Relaxed structures from a DFT study of Nb on Hf's site next to Zr on Hf's site in HfO2 (P21/c)

They can include metastable forms, forms that only their symmetry keeps from distorting, and reference structures, such as a clean host or a free molecule. Many lattices were held, and may come from another functional. Learned potentials proposed many of the starting structures, and made any amorphous part.

A supercell with the defect (46 Hf, 1 Nb, 96 O and 1 Zr atoms, charge -1, net moment 2 μB), relaxed in HSE06:
144
Lattice="-4.2489 10.3633 -5.2169 4.2489 10.3633 5.2169 11.0918 -5.1816 -5.2374" pbc="T T T"
Nb 7.69 5.397 -8.904
O 6.081 6.543 -7.893
O 6.619 3.807 -7.718
O 6.665 9.041 -7.732
O 8.484 0.873 -7.047
O 3.344 6.037 -7.02
O 8.484 6.083 -7.045
O 8.48 11.248 -7.044
Hf 5.091 4.97 -6.763
Hf 5.085 10.144 -6.761
Hf 7.301 2.369 -6.322
Hf 2.188 7.551 -6.304
Hf 7.298 7.552 -6.325
O 9.015 -1.712 -6.03
O 3.906 3.458 -6.025
O 9.01 3.469 -6.031
O -1.194 8.631 -6.034
O 3.909 8.639 -6.03
O 9.019 8.654 -6.035
O 10.809 -3.905 -5.356
O 10.849 1.26 -5.353
O 10.853 6.44 -5.352
O 10.849 11.608 -5.352
O 5.739 1.256 -5.347
O 0.63 6.426 -5.337
O 5.735 6.434 -5.32
O 0.643 11.606 -5.348
O 5.739 11.621 -5.344
O 6.219 3.926 -5.114
O 1.107 9.102 -5.108
O 6.215 9.111 -5.119
O 8.049 1.716 -4.43
O 2.931 6.907 -4.416
O 8.048 6.899 -4.434
O -2.166 12.123 -4.442
O 2.937 12.083 -4.426
O 8.054 12.082 -4.433
Hf 9.762 2.811 -4.155
Hf 9.764 7.985 -4.156
Hf 9.781 13.195 -4.154
Hf 9.784 -2.396 -4.142
Hf 4.651 2.81 -4.148
Hf -0.475 7.998 -4.134
Hf 4.653 7.988 -4.145
Zr -0.492 13.161 -4.139
Hf 4.649 13.17 -4.145
Hf 6.881 0.212 -3.704
Hf 11.983 0.223 -3.713
Hf 1.756 5.397 -3.694
Hf 6.87 5.399 -3.705
Hf 11.987 5.396 -3.711
Hf 1.759 10.577 -3.699
Hf 6.88 10.584 -3.709
Hf 11.986 10.578 -3.715
Hf 6.872 15.762 -3.698
O 8.595 -0.875 -3.421
O 3.481 4.319 -3.424
O 8.586 4.31 -3.423
O -1.627 9.475 -3.404
O 3.48 9.496 -3.42
O 8.588 9.487 -3.423
O 3.473 14.671 -3.42
O 8.568 14.668 -3.415
O 5.312 1.334 -2.737
O 10.416 1.338 -2.739
O 0.191 6.518 -2.724
O 5.308 6.52 -2.724
O 10.418 6.512 -2.742
O 0.208 11.69 -2.718
O 5.311 11.697 -2.735
O 10.42 11.681 -2.746
O 5.298 16.881 -2.733
O 5.787 -1.338 -2.505
O 0.67 3.845 -2.496
O 5.786 3.848 -2.508
O 10.894 3.848 -2.513
O 0.685 9.031 -2.495
O 5.787 9.027 -2.509
O 10.898 9.021 -2.511
O 0.675 14.218 -2.484
O 5.776 14.208 -2.502
O 2.515 0.87 -1.826
O 7.617 0.869 -1.818
O 2.501 6.058 -1.812
O 7.615 6.053 -1.819
O 12.728 6.055 -1.828
O 2.514 11.242 -1.817
O 7.615 11.231 -1.82
O 2.5 16.409 -1.816
Hf 4.221 -0.222 -1.533
Hf -0.893 4.957 -1.522
Hf 4.221 4.968 -1.533
Hf 9.332 4.966 -1.54
Hf -0.913 10.149 -1.549
Hf 4.223 10.149 -1.538
Hf 9.336 10.146 -1.543
Hf -0.897 15.333 -1.523
Hf 4.213 15.329 -1.53
Hf 1.336 2.353 -1.065
Hf 6.438 2.375 -1.093
Hf 11.555 2.378 -1.094
Hf 1.324 7.561 -1.088
Hf 6.44 7.557 -1.091
Hf 11.561 7.554 -1.095
Hf 1.326 12.735 -1.085
Hf 6.445 12.741 -1.092
Hf 1.319 17.929 -1.086
O 3.044 3.474 -0.833
O 8.159 3.461 -0.814
O 13.244 3.487 -0.81
O 8.158 8.641 -0.816
O 3.045 8.65 -0.807
O 3.045 13.824 -0.8
O 4.871 6.443 -0.117
O 9.983 6.439 -0.13
O 4.877 11.618 -0.121
O 0.24 3.933 0.115
O 5.363 3.934 0.094
O 10.459 3.929 0.104
O 0.234 9.108 0.111
O 5.357 9.108 0.098
O 10.463 9.109 0.1
O 0.242 14.282 0.119
O 5.354 14.282 0.112
O 0.232 19.423 0.055
O 2.065 6.912 0.797
O 7.181 6.899 0.792
O 12.286 6.906 0.793
O 2.075 12.075 0.797
O 7.185 12.083 0.79
O 2.071 17.251 0.79
Hf 3.786 7.993 1.077
Hf 8.9 7.986 1.071
Hf 3.79 13.167 1.086
Hf 6.003 5.394 1.522
Hf 6.011 10.578 1.517
O 2.618 4.347 1.802
O 2.61 9.488 1.813
O 7.73 9.491 1.792
O 2.609 14.663 1.811
O 4.44 6.525 2.492
O 4.447 11.691 2.493
O 4.929 9.033 2.697
Hf 3.365 10.146 3.703
